Computed values

| compound | space group | system | theory | result |
|---|---|---|---|---|
| ordered W₀.₅Mo₁.₅N | P4̄m2, #115 | neutral nitrogen vacancy (V_N) (next to 2 Mo and 4 W), 24-atom supercell | PBEsol | N(E) within ~0.4 eV of EF 0.609 states/eV per atom |
| In2Al2N3Sb | Pm | O substituting for N (site 3 of 6), 1 in 12 | r2SCAN+D3(BJ) | N(E) within ~0.4 eV of EF 0.114 states/eV per atom |
| RuNi₆Zn | P4/mmm, #123 | neutral nickel vacancy (V_Ni) (next to 8 Ni, 2 Ru and 2 Zn), 32-atom supercell | r2SCAN+rVV10 | N(E) within ~0.4 eV of EF 0.766 states/eV per atom; spin polarization near the Fermi level -32.10 %; total magnetization of the cell 20.79 μB; maximum site-projected spin moment 1.669 μB |
| Nb12Pd3In | Pmmm | neutral Nb vacancy (site 1 of 5), 32-atom cell | rev-vdW-DF2 | N(E) within ~0.4 eV of EF 1.073 states/eV per atom |